BaBiAs [P2_1/m] was studied in r2SCAN+SOC, where its V/N equals 34.2 Å^3/atom.
Within PET-OMAD-S (machine-learned potential), PbSnTe2 [R-3m] is found to have a V/N of 32.2 Å^3/atom.
HfOS [P4/nmm] was studied in HSE06, where its V/N equals 13.2 Å^3/atom.
In3NAs2 [P3m1] was studied in r²SCAN, where its V/N equals 23.9 Å^3/atom.
Within SG4, NaLi2P [R3m] is found to have a V/N of 19.1 Å^3/atom.
InAl3P2SbAs [Amm2] (at 1.5 GPa) was studied in HISS+SOC, where its V/N equals 23.6 Å^3/atom.
FeCuC5N6O [I4mm] (+2.4% biaxial strain in the (001) plane) was studied in SevenNet-l3i5+D3(BJ) (machine-learned potential) (remark: doubtful: it relaxed to a cell whose proportions differ from the given one's by over 8%), where its V/N equals 18.8 Å^3/atom.
SrZnC2O6 [R-3] (+0.75% biaxial strain in the (10-10) plane) was studied in r²SCAN, where its V/N equals 11.7 Å^3/atom.
AlBAs2 [P-4m2] (+0.75% biaxial strain in the (001) plane) was studied in r²SCAN, where its V/N equals 18.2 Å^3/atom.
Within PBEsol, Zn5Se2Te3 [I-4m2] is found to have a V/N of 25.6 Å^3/atom.
Within PET-MAD-S 1.6 (machine-learned potential), NaPbIrH6 [P3m1] is found to have a V/N of 12.6 Å^3/atom.
Within r²SCAN, MgBeZn4Se6 [P3m1] is found to have a V/N of 22.4 Å^3/atom.